Simulation summary

Within r²SCAN+rVV10, the etch step *NbF3 + *F → NbF4(g) (the Nb is an adatom, and takes F from the terrace) on Nb(110) with 3.3 F/nm² on the terrace (1.23 nm² cell) (remark: not checked against measurements; a higher saddle may lie on the way; the product is barely a minimum) is found to have a reverse activation energy from the adsorbed products of 0.00 eV.